Computed values

vanadium-doped 2H-WSe2 (P63/mmc) at a doping concentration of 2.0×10²¹ cm⁻³ (12.5% of W sites), bulk layered material, ordered neutral dopants, lattice constants fixed at pristine r2SCAN+rVV10 values, SOC neglected by r2SCAN on r2SCAN+rVV10 geometries (remark: not checked against measurements) → share of the conduction band edge on V 18 %, spin splitting of the conduction band edge (minority minus majority) 0.079 eV